Calculated properties

[PBEsol] W9O22N2 (Cmmm, no. 65): D_calc = 7.68 g/cm3, E_compound − E_competing phases = 38 meV/atom, density of states at the Fermi level = 0.29 per eV per atom
[r²SCAN] Al3Ge (Pmma, no. 51), non-spin-polarized: D_calc = 3.60 g/cm3, atomisation energy per atom = 3.62 eV/atom, density of states at the Fermi level = 0.326 per eV per atom
[r²SCAN] NaMnTe2 (R-3m, no. 166): D_calc = 5.10 g/cm3, E_compound − E_competing phases = 37 meV/atom, atomisation energy per atom = 2.93 eV/atom, density of states at the Fermi level = 0.41 per eV per atom; vs expt.: NaMnTe2 (P3m1): density = 4.068 g/cm³ (single crystal, X-ray density, single-crystal X-ray diffraction)
[r²SCAN] indium monosulfide (I4/mcm, no. 140): D_calc = 4.76 g/cm3, E_compound − E_competing phases = 132 meV/atom, atomisation energy per atom = 3.25 eV/atom; vs expt.: InS (Pnnm): density = 5.18 g/cm³
[r²SCAN] beta-silver aluminate: D_calc = 5.44 g/cm3, E_compound − E_competing phases = 83 meV/atom, atomisation energy per atom = 5.13 eV/atom
[r²SCAN] CaLu3CO3 (Pm-3m): D_calc = 9.61 g/cm3, E_compound − E_competing phases = 11 meV/atom, atomisation energy per atom = 6.47 eV/atom, density of states at the Fermi level = 0.16 per eV per atom
[r²SCAN] NbZnSi (Cmcm, no. 63): D_calc = 6.68 g/cm3, atomisation energy per atom = 4.47 eV/atom, density of states at the Fermi level = 0.664 per eV per atom
[r²SCAN] Be2Ga3BO8 (R3, no. 146): D_calc = 4.34 g/cm3, E_compound − E_competing phases = 46 meV/atom, atomisation energy per atom = 5.60 eV/atom
[r²SCAN] CaPr2YZn2 (P21/m): D_calc = 5.29 g/cm3, E_compound − E_competing phases = 30 meV/atom, density of states at the Fermi level = 0.77 per eV per atom
[r²SCAN] LiTi2N3 (Cmcm): D_calc = 3.60 g/cm3, E_compound − E_competing phases = 43 meV/atom, atomisation energy per atom = 5.79 eV/atom
[r²SCAN] Sc4MgRu3 (Im-3m, no. 229): D_calc = 6.08 g/cm3, E_compound − E_competing phases = 104 meV/atom, atomisation energy per atom = 4.99 eV/atom, density of states at the Fermi level = 0.73 per eV per atom
[LDA] orthorhombic dimolybdenum carbide: D_calc = 9.40 g/cm3, E_compound − E_competing phases = -50 meV/atom, density of states at the Fermi level = 0.53 per eV per atom; vs expt.: density = 9.18 g/cm³ (β, orthorhombic)